Formula	Space group	Case	Method	Result	expt.
strontium nickel oxide Sr3Ni2O5	No. 63	spin-unpolarized	r2SCAN meta-GGA	mass density 5.48 g/cm³; cohesive energy per atom 5.13 eV per atom	-
farringtonite-type Co3P2O8	No. 14	-	r2SCAN+U+rVV10	mass density 3.86 g/cm³; signed distance to the hull of all other phases (positive above) 6 meV atom⁻¹	density = 3.8 g/cm³ (monoclinic)
aluminum iridium oxide Al2IrO6	No. 136	-	r2SCAN meta-GGA	mass density 6.67 g/cm³; signed distance to the hull of all other phases (positive above) 42 meV atom⁻¹; cohesive energy per atom 5.62 eV per atom; density of states at the Fermi level 0.13 per eV per atom	-
ScB3O6	No. 5	-	r2SCAN meta-GGA	mass density 2.51 g/cm³; signed distance to the hull of all other phases (positive above) 42 meV atom⁻¹; cohesive energy per atom 6.84 eV per atom	-
Sr-Pd-Sn compound SrPdSn	No. 62	spin-unpolarized	r2SCAN meta-GGA	mass density 6.98 g/cm³; cohesive energy per atom 3.84 eV per atom; density of states at the Fermi level 0.39 per eV per atom	-
lanthanum manganese zinc germanide La2Mn3ZnGe4	No. 115	-	r2SCAN meta-GGA	mass density 6.73 g/cm³; signed distance to the hull of all other phases (positive above) -3 meV atom⁻¹; cohesive energy per atom 4.08 eV per atom; density of states at the Fermi level 0.26 per eV per atom	-
iron cobalt boride FeCoB	No. 69	-	r2SCAN meta-GGA	mass density 7.87 g/cm³; signed distance to the hull of all other phases (positive above) 45 meV atom⁻¹; cohesive energy per atom 5.41 eV per atom; density of states at the Fermi level 0.51 per eV per atom	-
PuNi3-type Ni3Y	-	-	r2SCAN meta-GGA	mass density 7.79 g/cm³; signed distance to the hull of all other phases (positive above) -3 meV atom⁻¹; cohesive energy per atom 4.87 eV per atom; density of states at the Fermi level 0.72 per eV per atom	-
barium palladium antimonide Ba3PdSb2	No. 62	-	r2SCAN meta-GGA	mass density 5.75 g/cm³; cohesive energy per atom 3.72 eV per atom	-
Mn5Co2	C2/m	-	r2SCAN meta-GGA	mass density 7.33 g/cm³; signed distance to the hull of all other phases (positive above) 108 meV atom⁻¹; cohesive energy per atom 3.74 eV per atom; density of states at the Fermi level 0.55 per eV per atom	-
manganese hafnium oxide Mn2HfO6	No. 60	-	r2SCAN+U	mass density 7.25 g/cm³	-
Bi2Ge3Se6	No. 166	-	vdW-DF-cx	mass density 6.76 g/cm³; signed distance to the hull of all other phases (positive above) 8 meV atom⁻¹	-